Computed values

1. aqueous etch step in which acetic acid breaks the W-O bond of the WO₃ model cluster WO₂(OH)-OWO₂OH, 3 additional explicit water molecules, 1 M etchant, alternative to the lowest pathway found, incoming group binds to the metal first: PBE0-D3(BJ)/SMD//B3LYP-D4 (remark: this method missed its lab check; the metal has fewer neighbors than in many solids, so may react far more easily than its film; the metal may hold too few waters; ωB97M-V's barriers on metals are below measured ones; forms with a further bridge, which can be much lower, were left out) maximum Gibbs energy rise from the reactants or any minimum to a later transition state at 25 °C 47.1 kJ/mol
2. the aqueous cleavage of the Si-N bond of Si(NHSiH3)2F-NHSiH3 (a cluster model of silicon nitride) by H2PO4⁻, 3 further explicit waters, etchant at 1 mol/L, associative path: LC-ωPBE-D3(BJ)/SMD//B3LYP-D4 (remark: this method missed its lab check; ωB97M-V's Si-N barriers are far below those from measured etch rates) maximum Gibbs energy rise from the reactants or any minimum to a later transition state at 25 °C 37.2 kJ/mol, log10 of the per-bond transition state theory rate in s⁻¹ at 25 °C in 1 M etchant 6.3
3. Si(NH₂)₃-NHSi(NH₂)₃ + H₃PO₄ reaction in water (Si–N bond breaking, silicon nitride cluster model), 3 extra explicit H2O, [etchant] = 1 M, associative pathway: r²SCAN-D4/SMD//B3LYP-D4 (remark: this method missed its lab check; probably overstates the barrier, as another protonated group would leave first; ωB97M-V's Si-N barriers are far below those from measured etch rates) maximum Gibbs energy rise from the reactants or any minimum to a later transition state at 25 °C 27.0 kJ/mol, log10 of the per-bond transition state theory rate in s⁻¹ at 25 °C in 1 M etchant 8.1
4. H₃O⁺-assisted cleavage of the Si–N bond of Si(NH₂)₂(OH)-NHSiH₃ (a Si3N4 model cluster) by HF in water, 3 further explicit waters, etchant at 1 mol/L, its parts already together, a second alternative to the lowest path found, associative path: r²SCAN-D4/SMD//B3LYP-D4 (remark: this method missed its lab check; ωB97M-V's Si-N barriers are far below those from measured etch rates) maximum Gibbs energy rise from the reactants or any minimum to a later transition state at 25 °C 38.7 kJ/mol
5. aqueous cleavage of the Hf-N bond of Hf(NH2)3-NHHf(NH2)3 (a cluster model of a nitrogen-rich nitride of Hf) by HCl, route starting with metal binding of the new group, in 1 M pre-associated etchant with 3 extra explicit solvent waters: r²SCAN-D4/SMD//B3LYP-D4 (remark: this method missed its lab check; rough, as its top isn't a saddle; the metal has fewer neighbors than in many solids, so may react far more easily than its film; the metal may hold too few waters; ωB97M-V's barriers on metals are below measured ones; forms with a further bridge, which can be much lower, were left out) maximum Gibbs energy rise from the reactants or any minimum to a later transition state at 25 °C 49.6 kJ/mol, log10(k_Eyring/s⁻¹) per bond at 25 °C with 1 mol/L pre-associated etchant 4.1
6. Si–O bond cleavage in Si(OH)₃-OSi(OH)₃ (a cluster model of SiO₂) by HF in aqueous solution, 3 additional explicit water molecules, 1 M etchant, associative pathway, not the lowest path found: DLPNO-CCSD(T)/CBS//B3LYP-D4 plus ωB97M-V/SMD solvation (remark: this method missed its lab check) maximum Gibbs energy rise from the reactants or any minimum to a later transition state at 25 °C 77.4 kJ/mol
7. the aqueous cleavage of the Si-O bond of SiF3-OB(OH)3⁻ (a cluster model of borosilicate glass) by H3PO4, 3 further explicit waters, etchant at 1 mol/L, associative path: PBE0-D3(BJ)/SMD//B3LYP-D4 (remark: this method missed its lab check) maximum Gibbs energy rise from the reactants or any minimum to a later transition state at 25 °C 29.6 kJ/mol, log10 of the per-bond transition state theory rate in s⁻¹ at 25 °C in 1 M etchant 7.6
8. the aqueous cleavage of the Sn-O bond of Sn(OH)3-OIn(OH)2(H2O) (a cluster model of an oxide of In, Ga, Zn or Sn, such as IGZO or ITO) by HF2⁻, 3 further explicit waters, etchant at 1 mol/L, a path on which the metal first binds the new group: ωB97M-V/C-PCM//B3LYP-D4 (remark: this method missed its lab check; the metal has fewer neighbors than in many solids, so may react far more easily than its film; the metal may hold too few waters; ωB97M-V's barriers on metals are below measured ones; forms with a further bridge, which can be much lower, were left out) maximum Gibbs energy rise from the reactants or any minimum to a later transition state at 25 °C 50.6 kJ/mol, log10 of the per-bond transition state theory rate in s⁻¹ at 25 °C in 1 M etchant 3.9